## H-terminated Si(110) (one H per surface Si atom), etch step (*Si)(*SiH)2SiF + HF(g) → (*Si)(*SiH)SiF2 + *SiH2 (HF breaking the Si-Si chain bond), A_cell = 1.25 nm²
HSE06-D3(BJ)//r2SCAN+rVV10 results
remark: not checked against measurements
reactant adsorption energy (negative if bound): -0.26 eV
relative energy of the product (separated reactants = 0): -0.23 eV

## α-cristobalite SiO2(101) functionalized with 4.9 NH2 groups per square nanometer, reaction N-H* + AlMe3 → N-AlMe2* + CH4 (first ligand exchange), A_cell = 1.63 nm²
HSE06-D3(BJ)//r2SCAN+rVV10 with a CCSD(T) cluster correction results
remark: not checked against measurements; the surface is metastable, as it has a lower form
reactant adsorption energy (negative if bound): -1.58 eV
overall reaction energy ΔE (isolated reactants → isolated products): -1.57 eV
reaction energy ΔEr before product desorption, referenced to the separated reactants: -1.78 eV
gaseous product desorption energy: 0.21 eV